formula; symmetry; case; theory; remark; result
single-layer WSe₂ with an amorphous HfO₂ overlayer; -; "Hf atom (bonded to 7 O at 2.05 to 2.50 Å and 1 Cl at 2.38 Å; bonded to the added Cl; 2.8 Å into the amorphous HfO2 from the interface) at an O dangling bond (backed by one Hf) with Cl in place of the O (charge 0; 1.2 Å into the amorphous HfO2 from the interface) in a stack"; r2SCAN ΔSCF on HSE06+D3(BJ) geometries; "atoms' shifts narrowly missed their lab check; one small model of the interface; the frozen core made Hf's shifts 21% too large in test molecules"; Hf 4f chemical shift from the average binding energy in the bulk-like region of the amorphous HfO₂ in the absence of the defect 0.04 eV
tetragonal hafnium orthosilicate; I4₁/amd; (P_Si–N_O) defect complex, charge -2, atom: Hf with 7 O at 2.03 to 2.45 Å and 1 N at 2.14 Å, 2.1 Å from the defect; r2SCAN ΔSCF; "such values missed their lab check, which had only other elements; the frozen core may make Hf's shifts 10 to 20% too large"; "Hf 4f BE shift vs. pristine crystal -1.52 eV; initial-state Hf 4f binding-energy shift with respect to the pristine crystal -1.43 eV; ΔEB(Hf 4f) due to final-state effects (vs. the pristine host) -0.09 eV"
orthorhombic Hf₀.₅Zr₀.₅O₂(100) film on an amorphous SiO₂ substrate; -; "Hf atom (bonded to 6 O at 2.08 to 2.19 Å; 2.2 Å from the defect's centre; 3.5 Å into the orthorhombic Hf0.5Zr0.5O2 from the interface) at an O vacancy (charge +1; spin moment 1 μB; 4.5 Å into the orthorhombic Hf0.5Zr0.5O2 from the interface) in a stack"; HSE06 ΔSCF; "atoms' shifts narrowly missed their lab check; one small model of the interface; the alloy is an ordered stand-in; the mean of any spin-split line; the frozen core made Hf's shifts 21% too large in test molecules"; Hf 4f core-level binding energy shift, referenced to the mean line inside orthorhombic Hf₀.₅Zr₀.₅O₂ without the defect -0.01 eV
HfO2/SiO2 on Si(110); -; "Hf atom (bonded to 6 O at 1.96 to 2.15 Å; 5.2 Å from the defect's centre; 1.3 Å into the amorphous HfO2 from the SiO2/HfO2 interface nearest the channel's lower face) at interstitial H (charge +1; 0.2 Å into the amorphous SiO2 from the SiO2/HfO2 interface nearest the channel's lower face) in a stack"; PBEsol ΔSCF on HSE06 geometries; "atoms' shifts narrowly missed their lab check; one small model of the interface; without the defect, a final state kept from drawing electrons into an empty level; a final state kept from drawing electrons into an empty level; the frozen core made Hf's shifts 21% too large in test molecules"; "Hf 4f chemical shift relative to the same atom in the absence of the defect 0.00 eV; initial-state contribution to the Hf 4f core-level shift relative to the same atom without the defect 0.00 eV; Hf 4f ΔBE, final-state part (with defect minus without, same atom) 0.00 eV"
m-hafnia; -; (Hᵢ–Sr_Hf) defect complex, charge -1, atom: Hf with 7 O at 2.08 to 2.18 Å and 1 H at 2.36 Å, 2.4 Å from the defect; PBEsol ΔSCF on r2SCAN geometries; "such values missed their lab check, which had only other elements; the frozen core may make Hf's shifts 10 to 20% too large"; Hf 4f BE shift vs. pristine crystal -0.01 eV